Computed values

Crystal  Symmetry  Case  Functional  Electron affinity (EA) [eV]
Cd2HgS2Te(010) slab  Imm2  12.9 Å thick film  MGGAC  4.08
β-OsP4  P-1  (001) surface, 11.7 Å film  r²SCAN  4.76
RbTlAu2I4(010) slab  I222  4.3 Å thick film  r²SCAN+rVV10  2.70
laurionite-type SrHOI(010) slab  -  10.5 Å thick film  HSE06  1.54